DFT results

Task: estimate the r2SCAN result for LuCoSi (space group No. 62).
Answer: modulus of the cobalt nuclear quadrupole coupling e²Qq/h 48.3 MHz, Co NQR frequency ν_NQR (highest line) 9.36 MHz, electric field gradient (EFG) Vzz at silicon nuclei 1.44 ×10²¹ V/m² and EFG asymmetry parameter η at the Si site 0.93

Q: What does r2SCAN give for NaCuGa2Se4 (space group I-4)?
A: The mean Bader charge on sodium atoms is 0.83 e, the mean Bader charge on copper atoms is 0.45 e, the mean Bader charge on gallium atoms is 1.08 e and the mean Bader charge on selenium atoms is -0.86 e.

Q: What does r2SCAN+rVV10 give for TlBi5S8 (space group No. 8)?
A: The volume is 28.9 A^3/atom.

Task: estimate the r2SCAN result for SrAu4Ga (space group Cmcm).
Answer: density of states at the Fermi level 0.31 per eV per atom

Q: What does r2SCAN give for Cu4SbP10 (space group No. 160)?
A: The electron occupation of the 3p subshell per phosphorus atom is 3.6 and the EF-referenced center of mass of the occupied P 3p partial DOS is -5.01 eV.

Task: estimate the r2SCAN result for La2NiPt3In2 (space group No. 156).
Answer: width of the hyperbolic region 0.00 eV and mean interband ε″ (800–2500 nm) 32

Task: estimate the r2SCAN result for Ba2Pt6GaAs (space group No. 166).
Answer: density of states at the Fermi level 0.42 per eV per atom

Task: estimate the r2SCAN result for Ca4PtZn (space group No. 15).
Answer: shortest Ca–Pt bond length 2.96 angstrom and shortest Ca–Zn bond length 3.15 angstrom

Q: What does r2SCAN+rVV10 give for CaPd4Bi12 (space group No. 204)?
A: The shortest Pd–Bi bond length is 2.77 angstrom and the shortest Ca–Bi bond length is 3.68 angstrom.

Task: estimate the r2SCAN result for BaMgGa3 (space group No. 63).
Answer: σ_abs/V for a small spherical nanoparticle in water at λ = 400–700 nm 15 μm²/μm³ and σ_abs/V for a small spherical nanoparticle in water at λ = 700–1350 nm 6.5 μm²/μm³

Q: What does r2SCAN+rVV10 give for TlNF (space group P21/c)?
A: The electron effective mass along b is 1.1 m_e, the me* (23° from c*) is 1.2 m_e and the electron effective mass along an axis tilted 10 degrees from [10−1] is 3.5 m_e.

Task: estimate the r2SCAN result for Zn2GaAl (space group No. 51).
Answer: minimum Zn–Zn interatomic distance 2.68 angstrom, shortest Zn–Ga bond length 2.75 angstrom and shortest Zn–Al bond length 2.78 angstrom

Task: estimate the r2SCAN+rVV10 result for Tl2BiSbSe4 (space group No. 74).
Answer: interband part of Im ε(ω) at a photon energy of 3 eV 27 and interband part of Im ε(ω) at a photon energy of 5 eV 3.7

Task: estimate the r2SCAN+rVV10 result for Rb2Ce2ZrSe6 (space group No. 12).
Answer: electron occupation of the 4p subshell per rubidium atom 6.0, centroid of the occupied Rb 4p PDOS (E_VBM = 0) -11.78 eV, electron occupation of the 5d subshell per cerium atom 1.7, electron occupation of the 4f subshell per cerium atom 1.2, centroid of the occupied Ce 4f PDOS (E_VBM = 0) -0.25 eV and electron occupation of the 4d subshell per zirconium atom 2.5

Q: What does r2SCAN give for γ-Zn3(PO4)2 (space group No. 14)?
A: The bulk/shear modulus ratio is 2.75, the speed of longitudinal sound waves is 5.50 km/s, the transverse sound velocity is 2.72 km/s, the Debye sound velocity vD is 3.05 km/s, the Debye temp. is 394 K and the κph,min is 1.1 W/(m·K).

Q: What does r2SCAN give for SrLa2Sc2O7 (space group No. 139)?
A: The mh (∥ ab) is 4.1 m_e and the hole effective mass along c is 1.7 m_e.